Calculated properties

r2SCAN predicts that the (100) face of A15 IrCr3 (half a layer of Cr termination above Cr2Ir) has an E_surf of 2.5 J/m^2.